gas-phase dissociation SiI(NMe2)2 → Si(NMe2)2 + I
functional: B2GP-PLYP-D3(BJ)//ωB97X-D3(BJ)
remark: not checked against measurements
BDE(0 K): 1.55 eV

amorphous InGaZnO4, In atom (bonded to 5 O; 3.41 Å from the defect) at interstitial H (charge +1; as a hydroxyl; nearest metals In at 2.6 Å, In at 2.6 Å, In at 2.8 Å, Ga at 3.3 Å and In at 3.3 Å)
functional: LAK on r2SCAN geometries
remark: such values missed their lab check, which had only other elements; a learned potential made the glass
¹¹⁵In NMR quadrupolar coupling parameter C_Q: -130 MHz

bare Ru(0001), reaction [C4H9O3P]H* + HfCp(NMe2)3 → [C4H9O3P]Hf(C5H5)(NMe2)2* + HNMe2 (HfCp(NMe2)3 = (cyclopentadienyl)tris(dimethylamido)hafnium) at a full inhibitor layer of butylphosphonic acid (bound by BuPO3H2 → PC4H10O3* + ½ H2; 5.7 per nm²), less one molecule per cell,, 1.57 nm² cell, gas at 10 Pa
functional: transition-state theory on r2SCAN+rVV10
remark: not checked against measurements; a spectator ligand has slipped on or left its metal; an unconfirmed saddle; the reference layer relaxed to a lower form; the separated products may be too high; with estimated vibrations
log₁₀ of the net reaction rate per surface site (s⁻¹) at 150 °C, side reactions ignored: -25.2
log₁₀ of the net reaction rate per surface site (s⁻¹) at 250 °C, side reactions ignored: -21.7
log₁₀ of the net reaction rate per surface site (s⁻¹) at 350 °C, side reactions ignored: -19.3

isolated neutral Cu–Sn atom pair, lowest state found, referenced to the free atoms
functional: scalar-relativistic r2SCAN
remark: not checked against measurements
interaction energy ΔE_int at 1.3 Å: 38.28 eV
interaction energy ΔE_int at 1.4 Å: 23.70 eV
interaction energy ΔE_int at 1.5 Å: 14.46 eV
interaction energy ΔE_int at 1.6 Å: 8.468 eV
interaction energy ΔE_int at 1.8 Å: 1.781 eV
interaction energy ΔE_int at 2 Å: -1.004 eV

Ge (space group P63/mmc), Ga on Ge's site at the I3 (T2) stacking fault on (0001), charge -1
functional: r2SCAN (VASP)
Bader charge of Ga at the site nearest the fault plane: 0.3 e
closest gallium–germanium contact at the position nearest the plane of the fault: 2.423 Å
distance of the Ga atom from its nominal position when occupying the site nearest the fault plane: 0.00 Å
net atomic charge of Ga from Bader analysis, far from the fault: 0.3 e
minimum Ga–Ge distance far from the fault plane: 2.425 Å
off-center displacement of Ga far from the fault: 0.00 Å

substitutional Ag at a lattice site 4.6 Å below the stepped Ir(211) surface
functional: rev-vdW-DF2
Ag height above the topmost atoms of the clean surface: -4.58 Å
Ag off-centering distance: 0.01 Å
d_min(Ag–Ir): 2.75 Å
partial charge on Ag from Bader analysis: 0.14 e
maximum host-atom displacement: 0.05 Å

gas-phase reaction HfCpCl3 + Si(NH2)(OSiH3)3 → Hf(NH2)CpCl2 + SiCl(OSiH3)3, second reactant: a molecular model of an amino group on oxide; surface modeled: silicon oxynitride
functional: ωB97X-D3(BJ)
remark: another of the model's groups binds in the highest saddle, which may lie too low
activation entropy ΔS‡ at 298 K and 1 bar for the singlet pathway from isolated reactants: -276.7 J/(mol K)
ZPE(TS) − ΣZPE(isolated reactants) for the singlet path: 13.2 kJ/mol

t-phase ZrO2 (space group P42/nmc) with 9.38 cation% Ce, relaxed lattice parameters and positions (zero stress), one Zr29Ce3O64 SQS, no configurational averaging
functional: r2SCAN+rVV10
remark: this method missed its lab check
εr^S (static, mean): 45.2
minimum principal value of the static relative permittivity tensor at fixed strain: 20.5
middle eigenvalue of the static dielectric tensor at fixed strain: 55.3
ε_max^S (static, largest principal value): 59.8

amorphous SiO2 with 4.1×10¹⁴ OH/cm², reaction [C4H9O3P]H* + RuCp2 → [C4H9O3P]Ru(C5H5)* + CpH (RuCp2 = bis(cyclopentadienyl)ruthenium) at a full inhibitor layer of butylphosphonic acid (bound by BuPO3H2 + OH* → PC4H10O3* + H2O; 3.4 per nm²), less one molecule per cell,, surface cell area 1.45 nm²
functional: r2SCAN+rVV10
remark: one patch of a glass that a learned potential made; the slab has a lower form
Bader partial charge on the reacting O atom in the transition-state structure: -1.44 e
Bader partial charge on the reacting H atom in the transition-state structure: 0.49 e
Bader partial charge on the reacting Ru atom in the transition-state structure: 0.77 e
Bader partial charge on the reacting C atom in the transition-state structure: -0.18 e

Hf(OiPr)4 adsorbed on bare TiN(100), molecular adsorption, coverage 0.56 nm⁻²
functional: rev-vdW-DF2
remark: the same calculation in r2SCAN+rVV10 missed its lab check; counts from the monomer, though the vapour can be largely dimers
E_ads (negative for stable adsorption): -3.39 eV

B-for-Al substitution at the (10-10) 180° domain wall of wurtzite-structure AlN, motion of a zigzag IDB* constrained to be planar, biaxial basal strain Δa/a = -2%, one defect (q = 0) in each 92 Å² of wall
functional: PBEsol on r2SCAN+rVV10 geometries
remark: not checked against measurements
Eb (wall step through the defect, easier direction): 3.238 eV
domain-wall step barrier through the defect, harder direction: 3.326 eV
overall barrier to wall passage through the defect, lower-barrier direction: 3.777 eV
overall migration barrier of the domain wall past the defect in the harder direction: 3.777 eV
Eb of the pristine domain wall (same wall area): 3.561 eV

gas-phase dissociation SiMe3(nPr)⁺ → SiMe2(nPr) + CH3⁺
functional: ωB97M-V//ωB97X-D3(BJ)
remark: not checked against measurements
dissociation energy at 0 K: 5.00 eV

the reaction RhH(PF3)4(g) + AlCl3(g) + H2(g) → RhAl(s) + 4 PF3(g) + 3 HCl(g)
functional: r2SCAN+rVV10//rev-vdW-DF2
remark: this method missed its lab check, putting depositions too far uphill
electronic contribution to the reaction energy: 3.59 eV
Gibbs reaction energy at 200 °C, all gases at 1 bar each: 0.49 eV
Gibbs reaction energy at 300 °C, all gases at 1 bar each: -0.10 eV
Gibbs reaction energy at 400 °C, all gases at 1 bar each: -0.69 eV

gas-phase reaction Al(C2H5)3 → AlH(C2H5)2 + C2H4
functional: ωB97M(2)//PBE0-D3(BJ)
remark: the same calculation in ωB97M-V missed its lab check
molar enthalpy of reaction at 298 K: 120.1 kJ/mol

amorphous Ta2O5 with 4.7 OH per nm², RuO4 adsorbed, 1.27 nm² cell
functional: HSE06-D3(BJ)//r2SCAN+rVV10
remark: not checked against measurements; one patch of a glass that a learned potential made; the slab has a lower form
non-dissociative adsorption energy (negative if bound): -0.84 eV

slab model of the monoclinic ZrO2 (-111) surface (P21/c, free-standing, 5 cation layers), under +3% biaxial strain, clean surfaces
functional: PBEsol on r2SCAN+rVV10 geometries
remark: not checked against measurements
surface energy (mean of both faces, relative to the equally strained crystal): 1.20 J/m^2
excess energy over the strain-free bulk monoclinic polymorph (P21/c): 430.4 meV per cation
ΔE_bulk of the parent crystal at the same strain vs. the strain-free m-phase (P21/c): 79.0 meV per cation
absolute difference in E_vac between the top and bottom surfaces: 0.00 eV

rock-salt magnesia, As_Mg, +3 charge state, excluding phonon scattering by free carriers
functional: PBEsol (partly with r2SCAN force constants) + T-matrix and Boltzmann transport
remark: the same calculation in r2SCAN missed its lab check on dopants that give free carriers; the defect's scattering is probably a little low
defect concentration at which κ_latt(300 K) is 10% below its defect-free value: 2.5e+19 cm⁻³
defect concentration at which κ_latt(300 K) is 50% below its defect-free value: 3.7e+20 cm⁻³

gas-phase CrO2Cl2 + AlH3 ligand-exchange product complex before dissociation into CrH(O)2Cl and AlH2Cl, singlet state
functional: ωB97X-D3(BJ)
Mayer bond order of the additional Cl–Al bond between the two reactants: 0.77
net Hirshfeld charge on the first reactant moiety: -0.24 e

the aqueous reaction H2O2 + H16OSi10 (SMILES O[SiH]1[SiH]2[SiH2][SiH]3[SiH2][SiH]([SiH2]2)[SiH2][SiH]1[SiH2]3) → H2O + H16O2Si10 (SMILES O[SiH]1O[SiH]2[SiH2][SiH]3[SiH2][SiH]([SiH2]2)[SiH2][SiH]1[SiH2]3), undissociated molecules at 1 mol/L in pure water, no explicit solvent
functional: ωB97M-V/SMD//B3LYP-D4
remark: checked against only a few measurements
Gibbs free energy change for the reaction at 25 °C: -499.3 kJ/mol
electronic reaction energy: -515.8 kJ/mol

bulk rutile (P42/mnm) SnO2
functional: r2SCAN+rVV10
remark: not checked against measurements
volume per cation: 36.07 Å³

amorphous InGaZnO_x (In/Ga/Zn molar ratio 1/1/2), In atom (bonded to 5 O; 2.49 Å from the defect) at interstitial H (charge +1; as a hydroxyl; nearest metals In at 2.5 Å, Zn at 2.5 Å, In at 2.7 Å, In at 2.7 Å and Zn at 2.7 Å)
functional: HSE06 on r2SCAN geometries
remark: such values missed their lab check, which had only other elements; a learned potential made the glass
¹¹⁵In NMR quadrupolar coupling parameter C_Q: 217 MHz

(Be, Si)-codoped w-GaN with Be on 8.33% and Si on 8.33% of cation sites, relaxed lattice parameters and positions (zero stress), one Ga40Be4Si4N48 SQS, no configurational averaging
functional: DFT-LDA
remark: not checked against measurements
static dielectric constant perpendicular to c at fixed strain: 9.84
κ33 (static, fixed strain): 11.06

InAl7N8 (space group Cm), Au_Al, ordered-alloy cell, site 4b, N coordination number 4, mean interatomic distance to these N atoms 1.90 Å
functional: r2SCAN with HSE06 band edges
remark: a lower state may be missing; such peaks were too low in GaN
emission peak energy for radiative electron capture in charge state 0: 2.14 eV

Σ33 (714)[11-2] symmetric tilt grain boundary in bcc Nb
functional: PBEsol + Landauer transport
remark: the same calculation in r2SCAN missed its lab check
AR: 0.576 fΩ m²
mean probability of electron backscattering at the interface: 52.3 %
Landauer–Büttiker conductance per unit area: 0.9093 ×10¹⁵ S/m²